LAK on r²SCAN geometries gives an O atom (bonded to 1 Ga and 2 Zn; 3.65 Å from the defect) at an O vacancy (charge +2; the missing O was bonded to 1 In and 3 Zn; nearest metals In at 1.6 Å, Zn at 2.5 Å, Zn at 2.5 Å, Zn at 2.7 Å and Ga at 3.0 Å) in amorphous In-Ga-Zn-O (In:Ga:Zn = 1:1:4) (remark: such values missed their lab check; a learned potential made the glass) a nuclear quadrupole coupling constant C_Q of ¹⁷O of -4.31 MHz.
r²SCAN+rVV10 gives a Br atom (in BBr2; bonded to B, and to Cu of the surface) of reacted BBr3 (split into BBr2 (on Cu) and Br (on Cu)) on bare Cu(111) (coverage 1.14 per nm²) (remark: other products may be lower) a Br-B bond distance of 2.02 Å, a d(Br–Cu_surf) of 2.84 Å and a z coordinate relative to the highest non-hydrogen atom of the slab without adsorbate of 2.6 Å.
r²SCAN with semicore states predicts that a Ga atom (bonded to 5 O at 1.88 to 2.17 Å) in amorphous Ga-Zn-O with Ga:Zn = 2:1 (melt-quench model no. 1, without defects) (remark: such values missed their lab check; a learned potential made the glass) has a ⁷¹Ga QCC (C_Q) of -12.1 MHz.
LAK on r²SCAN geometries predicts that an In atom (bonded to 5 O and 1 H; to 6 O without the defect; 2.22 Å from the defect) at an O vacancy holding two H (charge +2; as one H on metal and a hydroxyl; the missing O was bonded to 3 In and 1 Ga; nearest metals In at 2.1 Å, In at 2.2 Å, Ga at 2.3 Å, In at 2.4 Å and Ga at 3.4 Å) in amorphous InGaZnO4 (remark: such values missed their lab check, which had only other elements; a learned potential made the glass) has a ¹¹⁵In nuclear quadrupole coupling constant (C_Q) of 169 MHz.
r2SCAN gives a free-standing 0.85 nm diameter [111] nanowire of NiAl (space group Pm-3m) (wire stoichiometry Al12Ni12, 24 atoms in the 1D unit cell) a DOS at EF of 0.487 states/(eV atom).
LAK on r²SCAN geometries gives the F-43m phase of InAs with Ge-for-As substitution at 6.25% of the As positions (doping level 1.1×10²¹ cm⁻³) (ordered doping with neutral centers, lattice parameters constrained to undoped r2SCAN+rVV10 values, excluding spin-orbit coupling) (remark: the same calculation in HSE06 missed its lab check) a calculated band gap change of the undoped host at the same hole concentration in a jellium background of 0.009 eV, an absorption-edge upshift ΔE (undoped host + jellium, same hole concentration p) of 0.541 eV, a hole optical effective mass (undoped host, same hole concentration, jellium background) of 0.521 m_e and a bare plasma energy of the undoped host with the same number of holes in jellium of 1.72 eV.
PBEsol predicts that the MnP-type NiSi(010) / 4 atomic planes of hcp Ru(0001) / MnP-type NiSi(010) junction (bottom layer first, near-coincidence cell with 3, 13 and 3 surface unit cells, strain no more than 2.8%, twist angles between neighbouring crystals' close-packed directions θ1 = 3°, θ2 = 3°) (remark: the same calculation in r2SCAN missed its lab check; an idealized interface; a lower structure may exist) has a Dupré work of adhesion WA between Ru and the NiSi on top of it of 4.48 J m⁻².
HSE06 ΔSCF on r²SCAN+rVV10 geometries predicts that a C atom (bonded to H and 2 C, and to Al of the surface; one of 2 alike) of intact adsorbed MgCp2 on pristine α-Al2O3(0001) (adsorption density 0.73 nm⁻²) (remark: not checked against measurements; partly dissociated, with a bond stretched by over 18%) has a C 1s core-level shift with respect to C bound to H, 2 C and Mg in gas-phase magnesocene of -0.96 eV.